With r2SCAN meta-GGA, we obtain for an In atom (bonded to 5 O and 1 H; to 7 O without the defect; 2.25 Å from the defect) at interstitial H (charge -1; as H on metal; nearest metals In at 1.7 Å, In at 2.3 Å, Ga at 3.0 Å, In at 3.1 Å and Ga at 3.1 Å) in amorphous oxide of In and Ga in the atomic ratio 1:2 (remark: such values missed their lab check, which had only other elements; a learned potential made the glass; usually not the lowest form at this charge) a quadrupole coupling C_Q of ¹¹⁵In of -255 MHz and a field-gradient asymmetry η of 0.54.